Pt3Rh2Mn (C2/c) / r2SCAN meta-GGA / V/N 14.6 Å³/atom
Rb2MnHf2Se6 (C2/m) / r2SCAN+rVV10 / V/N 28.5 Å³/atom